crystal, symmetry, system, method, result
ordered Hg0.5Zn0.5Te, P3m1, -, LDA, formation energy -0.3 eV/atom
MnFeB2, P21/m, -, PBEsol, calculated electronic band gap 0.0 eV
Se2S, C2, "biaxial ε_∥ = -3%, (001) plane", LDA, E_strain 5.901 meV atom⁻¹; average of the two in-plane principal stresses (tension taken as positive) -1.364 GPa
gray arsenic, R-3m, uniaxially strained by +2.4% along [1-100], SevenNet-l3i5+D3(BJ) (machine-learned potential), E_strain 2.777 meV atom⁻¹; uniaxial stress (tension positive) 1.800 GPa